First-principles data

Within r2SCAN+rVV10, one Cr atom on free-standing monolayer h-BN with a single B vacancy (remark: not checked against measurements; leaving the opening costs more) is found to have an out-of-plane migration barrier through the layer from the landing site of 1.65 eV.
one bismuth atom on a suspended hexagonal BN single layer with a four-atom nanopore centred on a missing B site, its three neighbours also missing was studied in rev-vdW-DF2 on r2SCAN+rVV10 geometries (remark: not checked against measurements), where its out-of-plane migration barrier through the layer from the landing site equals 3.18 eV.